Calculated properties

We ran ωB97M-V//r2SCAN+rVV10 on the reaction O-H* + WF6 → O-WF5* + HF (first ligand exchange) on SiO2(10-10) α-quartz surface bearing 7.6 vicinal silanols/nm² (1.31 nm² surface cell) (remark: not checked against measurements) and found that its E_ads before reaction (negative = bound) is -0.36 eV, its E(separated products) − E(separated reactants) is 0.12 eV, its reaction energy from separated reactants to adsorbed products, before desorption is 0.14 eV and its product desorption energy is -0.03 eV.